Simulation summary

| Formula | Symmetry | Theory | Calculated band gap of the insulating spin channel [eV] |
|---|---|---|---|
| Ca2AgCs3Cl9 | P-3m1, no. 164 | r2SCAN+rVV10 | 5.49 |